Calculated properties

Task: estimate the r²SCAN result for a Zn atom (bonded to 4 O; 2.60 Å from the defect) at an O vacancy holding two H (charge +2; as one H on metal and a hydroxyl; the missing O was bonded to 1 In, 1 Ga and 2 Zn; nearest metals Zn at 1.9 Å, Zn at 2.0 Å, Ga at 2.2 Å, In at 2.4 Å and Ga at 3.5 Å) in amorphous In-Ga-Zn-O (In:Ga:Zn = 1:4:1) (remark: such values missed their lab check; a learned potential made the glass; the structure isn't a minimum in HSE06).
Answer: ⁶⁷Zn quadrupolar coupling constant C_Q 37.8 MHz and quadrupolar asymmetry parameter η_Q 0.37

Task: estimate the HSE06 on r²SCAN geometries result for a Zn atom (bonded to 4 O; 3.69 Å from the defect) at an O vacancy holding one H (charge +1; as H on metal; the missing O was bonded to 4 Zn; nearest metals Zn at 1.9 Å, Zn at 2.0 Å, Zn at 2.0 Å, Zn at 2.6 Å and In at 3.0 Å) in amorphous In-Zn oxide (In:Zn = 1:5) (remark: such values missed their lab check; a learned potential made the glass).
Answer: ⁶⁷Zn quadrupolar coupling constant C_Q -39.7 MHz

Q: What does r²SCAN give for a Zn atom (neighbours O at 1.91, 2.07, 2.21 and 2.24 Å; H at 1.68 Å; nearest metal Zn at 2.64 Å; 1.68 Å from the defect) at interstitial H (charge -1; as H on metal; nearest metals Zn at 1.7 Å, Zn at 1.7 Å, Ga at 2.6 Å, Ga at 3.0 Å and Zn at 3.4 Å) in gallium zinc oxide (amorphous, 1 Ga per 1 Zn) (remark: such values missed their lab check; a learned potential made the glass; the structure isn't a minimum in HSE06; usually not the lowest form at this charge; the sign means little, as η is near 1)?
A: The ⁶⁷Zn quadrupolar coupling constant C_Q is -17.6 MHz and the quadrupolar asymmetry parameter η_Q is 0.96.

Q: What does HSE06 on r²SCAN geometries give for a Zn atom (bonded to 3 O; to 4 O without the defect; 2.22 Å from the defect) at interstitial H (charge -1; as a hydroxyl; nearest metals Zn at 2.2 Å, Zn at 2.4 Å, Zn at 2.5 Å, Zn at 2.5 Å and Zn at 2.6 Å) in amorphous In-Zn oxide (In:Zn = 1:2) (remark: such values missed their lab check; a learned potential made the glass; it may ionize in a larger cell; metals trap two of the electrons, and in HSE06 such forms are almost never as stable as charge +1; includes a lasting rearrangement of the glass)?
A: The ⁶⁷Zn quadrupolar coupling constant C_Q is 47.3 MHz.